Simulation summary

| crystal | space group | system | measured | functional | remark | result |
|---|---|---|---|---|---|---|
| zinc-blende BN | - | Ag_i migration, neutral, unpaired electrons: 1 | - | RPA+ on r²SCAN's orbitals | The program warned of lost_moment; this method missed its lab check | migration barrier (in all three dimensions) 2.80 eV |
| GaP | - | Zr migration by the interstitial mechanism, zinc-blende, charge 0, unpaired electrons: 2 | - | RPA+ on HSE06's orbitals | - | migration barrier (in all three dimensions) 1.55 eV |
| Ag | Fm-3m | Cr migration by the vacancy mechanism, fcc, on Ag's site, paired with a vacancy of Ag | Ag (phase not stated): activation energy of diffusion 192.6 kJ/mol (single crystal, for Cr, 976 to 1231 K, radiotracer) | r²SCAN | - | migration barrier (in all three dimensions) 0.67 eV; top of the highest hop in which the guest moves 0.67 eV; activation energy of diffusion 1.53 eV; vacancy formation energy 0.86 eV; solute-vacancy binding energy (positive if they attract) 0.00 eV |
| wurtzite AlN | - | Br_i migration, +1 charge state | - | HSE | In r2SCAN another form that isn't compact lies up to 0.2 eV below the one that the barrier counts from; this method missed its lab check | migration barrier (in all three dimensions) 1.74 eV |
| diamond-cubic C | - | interstitial vanadium diffusion, +1 charge state | - | HSE | - | migration barrier (in all three dimensions) 2.99 eV |
| monoclinic Ag1 O3 P1 | P2_1/c, No. 14 | Ag_i migration, ion charge: 1, path: the easiest | - | HSE06 on a learned potential's paths | - | migration barrier 0.27 eV |
| 3C-SiC | - | F_i migration, -1 charge state | - | RPA+ on HSE06's orbitals | At the lowest form or the saddle a carrier is only weakly bound, and spreads over much of the supercell; At the highest saddle the closed shell isn't the lowest electronic state; r2SCAN's value in the smaller cell, where this and the later corrections are taken, differs from the larger cell's by 0.34 eV; HSE06's gap at that k-point is only 0.24 eV in one structure, and the RPA is unsure at small gaps; HSE06's own value at that k-point differs by 0.45 eV from that with the cell's usual sampling, so the defect's levels disperse or its state differs; The program warned of excitonic_instability and gap_may_close; this method missed its lab check | migration barrier (in all three dimensions) 2.93 eV |
| GaN | P63mc | Al migration by the vacancy mechanism, wurtzite, on Ga's site, paired with a vacancy of Ga, charge -3 | - | HSE | - | migration barrier (within the (0 0 1) plane) 2.28 eV; top of the highest hop in which the guest moves 2.28 eV |